crystal	case	method	remark	electric quadrupole interaction constant C_Q(⁶⁷Zn) [MHz]
amorphous InGaZnO<sub>4</sub> cooled from the melt at 270 K/ps	Zn atom (bonded to 4 O; 3.03 Å from the defect) at interstitial H (charge +1; as a hydroxyl; nearest metals In at 2.4 Å, In at 2.6 Å, Zn at 2.8 Å, Zn at 2.8 Å and Ga at 2.8 Å)	LAK on r2SCAN geometries	such values missed their lab check; a learned potential made the glass	25.0